{"formula": "ThBaK2S4", "sg": "P2/m, No. 10", "xc": "r2SCAN+rVV10", "density of states effective mass for electrons [m_0]": 0.90, "conduction-band effective DOS at room temperature [cm^-3]": 2.2e+19, "energy distance from the lowest conduction band to the next [eV]": 0.88, "effective mass of holes [m_0]": 1.4, "DOS effective mass m*_DOS (holes) [m_0]": 2.2, "NV (300 K) [cm^-3]": 8e+19}
{"formula": "RhAgLi2Cl6", "sg": "R3, No. 146", "xc": "DFT-r2SCAN", "density of states effective mass for electrons [m_0]": 6.9, "conduction-band effective DOS at room temperature [cm^-3]": 4.5e+20, "energy distance from the lowest conduction band to the next [eV]": 0.19, "effective mass of holes [m_0]": 6.4, "DOS effective mass m*_DOS (holes) [m_0]": 17, "NV (300 K) [cm^-3]": 1.7e+21}
{"formula": "InLiCl2", "sg": "Ima2, No. 46", "xc": "r2SCAN+rVV10", "density of states effective mass for electrons [m_0]": 1.1, "conduction-band effective DOS at room temperature [cm^-3]": 2.8e+19, "energy distance from the lowest conduction band to the next [eV]": 1.38, "effective mass of holes [m_0]": 0.89, "DOS effective mass m*_DOS (holes) [m_0]": 1.8, "NV (300 K) [cm^-3]": 5.9e+19}
{"formula": "Ba2ThO4", "sg": "Pbam", "xc": "DFT-r2SCAN", "density of states effective mass for electrons [m_0]": 0.74, "conduction-band effective DOS at room temperature [cm^-3]": 1.6e+19, "energy distance from the lowest conduction band to the next [eV]": 0.51, "effective mass of holes [m_0]": 6.4, "DOS effective mass m*_DOS (holes) [m_0]": 9.4, "NV (300 K) [cm^-3]": 7.2e+20}
{"formula": "Ba3NdInS6", "sg": "R-3c", "xc": "r2SCAN+rVV10", "density of states effective mass for electrons [m_0]": 0.56, "conduction-band effective DOS at room temperature [cm^-3]": 1.1e+19, "energy distance from the lowest conduction band to the next [eV]": 0.17, "effective mass of holes [m_0]": 2.2, "DOS effective mass m*_DOS (holes) [m_0]": 6.4, "NV (300 K) [cm^-3]": 4e+20}
{"formula": "MnCoZnF6", "sg": "P-31c, No. 163", "xc": "r2SCAN+U", "density of states effective mass for electrons [m_0]": 0.34, "conduction-band effective DOS at room temperature [cm^-3]": 5e+18, "E(next same-spin CB) − E(lowest CB) [eV]": 0.19, "energy separation to the opposite-spin conduction band minimum [eV]": 0.32, "effective mass of holes [m_0]": 4.1, "DOS effective mass m*_DOS (holes) [m_0]": 4.2}
{"formula": "InZn2NaTe4", "sg": "I-42m, No. 121", "xc": "r2SCAN+rVV10", "density of states effective mass for electrons [m_0]": 0.15, "conduction-band effective DOS at room temperature [cm^-3]": 1.4e+18, "energy distance from the lowest conduction band to the next [eV]": 1.27, "effective mass of holes [m_0]": 0.76, "DOS effective mass m*_DOS (holes) [m_0]": 1.6, "NV (300 K) [cm^-3]": 5.3e+19}
{"formula": "CoSbP", "sg": "P21/c, No. 14", "xc": "DFT-r2SCAN", "density of states effective mass for electrons [m_0]": 1.4, "conduction-band effective DOS at room temperature [cm^-3]": 4.2e+19, "energy distance from the lowest conduction band to the next [eV]": 0.00, "effective mass of holes [m_0]": 0.38, "DOS effective mass m*_DOS (holes) [m_0]": 0.80, "NV (300 K) [cm^-3]": 1.8e+19}
{"formula": "CaGa2VO6", "sg": "C2/c", "xc": "r2SCAN+U", "density of states effective mass for electrons [m_0]": 16, "conduction-band effective DOS at room temperature [cm^-3]": 1.6e+21, "E(next same-spin CB) − E(lowest CB) [eV]": 0.00, "effective mass of holes [m_0]": 22, "DOS effective mass m*_DOS (holes) [m_0]": 15, "NV (300 K) [cm^-3]": 1.5e+21}
{"formula": "VMnO4", "sg": "C2/m, No. 12", "xc": "r2SCAN+U", "density of states effective mass for electrons [m_0]": 2.2, "conduction-band effective DOS at room temperature [cm^-3]": 8.3e+19, "E(next same-spin CB) − E(lowest CB) [eV]": 0.07, "effective mass of holes [m_0]": 6.7, "DOS effective mass m*_DOS (holes) [m_0]": 13, "NV (300 K) [cm^-3]": 1.2e+21}
{"formula": "LiFeVP2O8F2", "sg": "P1, No. 1", "xc": "r2SCAN+U", "density of states effective mass for electrons [m_0]": 8.2, "conduction-band effective DOS at room temperature [cm^-3]": 5.9e+20, "E(next same-spin CB) − E(lowest CB) [eV]": 0.03, "effective mass of holes [m_0]": 34, "DOS effective mass m*_DOS (holes) [m_0]": 14, "NV (300 K) [cm^-3]": 1.3e+21}
{"formula": "AuCr(SO4)2", "sg": "C2/m", "xc": "r2SCAN+U", "density of states effective mass for electrons [m_0]": 9.2, "conduction-band effective DOS at room temperature [cm^-3]": 7e+20, "E(next same-spin CB) − E(lowest CB) [eV]": 0.02, "effective mass of holes [m_0]": 9.9, "DOS effective mass m*_DOS (holes) [m_0]": 13, "NV (300 K) [cm^-3]": 1.1e+21}
{"formula": "C10H5F4MnO2", "sg": "P-1", "xc": "r2SCAN+rVV10", "density of states effective mass for electrons [m_0]": 6.8, "conduction-band effective DOS at room temperature [cm^-3]": 4.4e+20, "energy distance from the lowest conduction band to the next [eV]": 0.01, "effective mass of holes [m_0]": 24, "DOS effective mass m*_DOS (holes) [m_0]": 17, "NV (300 K) [cm^-3]": 1.8e+21}
{"formula": "Rb3OBr", "sg": "Pnma, No. 62", "xc": "r2SCAN+rVV10", "density of states effective mass for electrons [m_0]": 0.37, "conduction-band effective DOS at room temperature [cm^-3]": 5.6e+18, "energy distance from the lowest conduction band to the next [eV]": 0.63, "effective mass of holes [m_0]": 10, "DOS effective mass m*_DOS (holes) [m_0]": 16, "NV (300 K) [cm^-3]": 1.6e+21}
{"formula": "SnRb2P2", "sg": "Ibam, No. 72", "xc": "r2SCAN+rVV10", "density of states effective mass for electrons [m_0]": 2.9, "conduction-band effective DOS at room temperature [cm^-3]": 1.2e+20, "energy distance from the lowest conduction band to the next [eV]": 0.03, "effective mass of holes [m_0]": 1.4, "DOS effective mass m*_DOS (holes) [m_0]": 1.6, "NV (300 K) [cm^-3]": 4.9e+19}
{"formula": "C17H13N3O2S", "sg": "P-1", "xc": "r2SCAN+rVV10", "density of states effective mass for electrons [m_0]": 5.1, "conduction-band effective DOS at room temperature [cm^-3]": 2.9e+20, "energy distance from the lowest conduction band to the next [eV]": 0.03, "effective mass of holes [m_0]": 11, "DOS effective mass m*_DOS (holes) [m_0]": 9.7, "NV (300 K) [cm^-3]": 7.6e+20}
{"formula": "BeCd3S4", "sg": "P-43m, No. 215", "xc": "DFT-r2SCAN", "density of states effective mass for electrons [m_0]": 0.21, "conduction-band effective DOS at room temperature [cm^-3]": 2.4e+18, "energy distance from the lowest conduction band to the next [eV]": 1.74, "effective mass of holes [m_0]": 1.3, "DOS effective mass m*_DOS (holes) [m_0]": 4.8, "NV (300 K) [cm^-3]": 2.7e+20}
{"formula": "Li3YBr6", "sg": "C2", "xc": "r2SCAN+rVV10", "density of states effective mass for electrons [m_0]": 3.2, "conduction-band effective DOS at room temperature [cm^-3]": 1.5e+20, "energy distance from the lowest conduction band to the next [eV]": 0.06, "effective mass of holes [m_0]": 1.9, "DOS effective mass m*_DOS (holes) [m_0]": 3.0, "NV (300 K) [cm^-3]": 1.3e+20}
{"formula": "NaHg2InBr4", "sg": "P1", "xc": "r2SCAN+rVV10", "density of states effective mass for electrons [m_0]": 1.3, "conduction-band effective DOS at room temperature [cm^-3]": 3.9e+19, "energy distance from the lowest conduction band to the next [eV]": 0.79, "effective mass of holes [m_0]": 1.1, "DOS effective mass m*_DOS (holes) [m_0]": 2.5, "NV (300 K) [cm^-3]": 1e+20}
{"formula": "SrErF5", "sg": "C2/c", "xc": "DFT-r2SCAN", "density of states effective mass for electrons [m_0]": 0.70, "conduction-band effective DOS at room temperature [cm^-3]": 1.5e+19, "energy distance from the lowest conduction band to the next [eV]": 0.60, "effective mass of holes [m_0]": 4.1, "DOS effective mass m*_DOS (holes) [m_0]": 3.7, "NV (300 K) [cm^-3]": 1.8e+20}
{"formula": "Cs2Ce2Se5", "sg": "Cmce", "xc": "r2SCAN+rVV10", "density of states effective mass for electrons [m_0]": 14, "conduction-band effective DOS at room temperature [cm^-3]": 1.4e+21, "energy distance from the lowest conduction band to the next [eV]": 0.00, "effective mass of holes [m_0]": 1.9, "DOS effective mass m*_DOS (holes) [m_0]": 5.9, "NV (300 K) [cm^-3]": 3.6e+20}
{"formula": "RaAlSi5O2N7", "sg": "P1", "xc": "DFT-r2SCAN", "density of states effective mass for electrons [m_0]": 0.41, "conduction-band effective DOS at room temperature [cm^-3]": 6.5e+18, "energy distance from the lowest conduction band to the next [eV]": 0.63, "effective mass of holes [m_0]": 1.8, "DOS effective mass m*_DOS (holes) [m_0]": 2.0, "NV (300 K) [cm^-3]": 6.9e+19}
{"formula": "Ag2LaO4", "sg": "I41/a, No. 88", "xc": "DFT-r2SCAN", "density of states effective mass for electrons [m_0]": 3.8, "conduction-band effective DOS at room temperature [cm^-3]": 1.8e+20, "E(next same-spin CB) − E(lowest CB) [eV]": 0.12, "effective mass of holes [m_0]": 13, "DOS effective mass m*_DOS (holes) [m_0]": 14, "NV (300 K) [cm^-3]": 1.3e+21}
{"formula": "Na2AsS3", "sg": "C2/m, No. 12", "xc": "DFT-r2SCAN", "density of states effective mass for electrons [m_0]": 1.1, "conduction-band effective DOS at room temperature [cm^-3]": 3e+19, "energy distance from the lowest conduction band to the next [eV]": 0.81, "effective mass of holes [m_0]": 1.8, "DOS effective mass m*_DOS (holes) [m_0]": 3.2, "NV (300 K) [cm^-3]": 1.4e+20}
{"formula": "MnIn(BO3)2", "sg": "P-1", "xc": "r2SCAN+U", "density of states effective mass for electrons [m_0]": 13, "conduction-band effective DOS at room temperature [cm^-3]": 1.1e+21, "E(next same-spin CB) − E(lowest CB) [eV]": 1.98, "effective mass of holes [m_0]": 7.3, "DOS effective mass m*_DOS (holes) [m_0]": 9.2, "NV (300 K) [cm^-3]": 7e+20}
{"formula": "AgRb2Cl7", "sg": "C2/m, No. 12", "xc": "r2SCAN+rVV10", "density of states effective mass for electrons [m_0]": 2.9, "conduction-band effective DOS at room temperature [cm^-3]": 1.2e+20, "energy distance from the lowest conduction band to the next [eV]": 1.96, "effective mass of holes [m_0]": 2.0, "DOS effective mass m*_DOS (holes) [m_0]": 2.4, "NV (300 K) [cm^-3]": 9.5e+19}
{"formula": "ScBeKTe3", "sg": "Cmcm, No. 63", "xc": "r2SCAN+rVV10", "density of states effective mass for electrons [m_0]": 0.89, "conduction-band effective DOS at room temperature [cm^-3]": 2.1e+19, "energy distance from the lowest conduction band to the next [eV]": 0.14, "effective mass of holes [m_0]": 0.37, "DOS effective mass m*_DOS (holes) [m_0]": 0.65, "NV (300 K) [cm^-3]": 1.3e+19}
{"formula": "C12H13CsO9", "sg": "P-1, No. 2", "xc": "r2SCAN+rVV10", "density of states effective mass for electrons [m_0]": 8.4, "conduction-band effective DOS at room temperature [cm^-3]": 6.2e+20, "energy distance from the lowest conduction band to the next [eV]": 0.02, "effective mass of holes [m_0]": 16, "DOS effective mass m*_DOS (holes) [m_0]": 11, "NV (300 K) [cm^-3]": 9.3e+20}
{"formula": "gahnite (zinc aluminate)", "xc": "DFT-r2SCAN", "density of states effective mass for electrons [m_0]": 0.37, "conduction-band effective DOS at room temperature [cm^-3]": 5.7e+18, "energy distance from the lowest conduction band to the next [eV]": 3.29, "effective mass of holes [m_0]": 1.8, "DOS effective mass m*_DOS (holes) [m_0]": 7.9, "NV (300 K) [cm^-3]": 5.5e+20}
{"formula": "UCs2SeBr5", "sg": "I4mm, No. 107", "xc": "r2SCAN+U", "density of states effective mass for electrons [m_0]": 10, "conduction-band effective DOS at room temperature [cm^-3]": 8.3e+20, "E(next same-spin CB) − E(lowest CB) [eV]": 0.00, "effective mass of holes [m_0]": 3.0, "DOS effective mass m*_DOS (holes) [m_0]": 4.2, "NV (300 K) [cm^-3]": 2.2e+20}
{"formula": "defect stannite zinc indium selenide", "sg": "I-42m, No. 121", "xc": "r2SCAN+rVV10", "density of states effective mass for electrons [m_0]": 0.15, "conduction-band effective DOS at room temperature [cm^-3]": 1.4e+18, "energy distance from the lowest conduction band to the next [eV]": 1.78, "effective mass of holes [m_0]": 0.67, "DOS effective mass m*_DOS (holes) [m_0]": 1.4, "NV (300 K) [cm^-3]": 4.3e+19}
{"formula": "UGeMoO6", "sg": "P42nm, No. 102", "xc": "r2SCAN+U", "density of states effective mass for electrons [m_0]": 1.9, "conduction-band effective DOS at room temperature [cm^-3]": 6.8e+19, "E(next same-spin CB) − E(lowest CB) [eV]": 0.00, "energy separation to the opposite-spin conduction band minimum [eV]": 0.07, "effective mass of holes [m_0]": 7.7, "DOS effective mass m*_DOS (holes) [m_0]": 11}